Simulation summary

antipolar Pbca polymorph of ZrO2 containing 6.25% scandium in its cation sublattice and 3.12% chlorine in its anion sublattice, zero pressure, one Zr30Sc2O62Cl2 SQS / r2SCAN+rVV10 / effective coordination number of scandium: 5.9 / mean bond distance of Sc to its bonded neighbours: 2.134 Å / effective coordination number of zirconium: 6.7 / mean bond distance of Zr to its bonded neighbours: 2.153 Å / effective coordination number of oxygen: 3.4 / mean bond distance of O to its bonded neighbours: 2.148 Å
intermediate of the gas-phase ligand exchange Ru(Me-amd)2(CO)2 + AlCl3 → Ru(Me-amd)Cl(CO)2 + Al(Me-amd)Cl2, singlet, with both the old and the new bonds; Me-amd: N,N'-dimethylacetamidinate / r2SCAN-D4//ωB97X-D3(BJ) (remark: not checked against measurements) / ΔH_298 with respect to the isolated reactants: -178.8 kJ/mol
SiH3CH3(ads) → SiH2CH3(ads) + H(ads) on Si-terminated tetragonal MoSi2(112), C6H6-precovered at 1.8 nm⁻², in-plane cell area 1.65 nm² / rev-vdW-DF2 (remark: this method missed its lab check on clean surfaces' barriers) / activation barrier relative to the adsorbed reactant: 0.57 eV
monoclinic ZrO2, H dopant on an O site (H_O), -1 charged defect at the triply coordinated oxygen position / DFT-PBEsol / d_NN(H–Zr): 2.08 Å / H–Zr distance to the 2nd nearest Zr atom: 2.11 Å / interatomic distance r(H–Zr) to the 3rd closest Zr atom: 2.16 Å / d_NN(H–O): 2.45 Å / H–O distance to the 2nd nearest O atom: 2.55 Å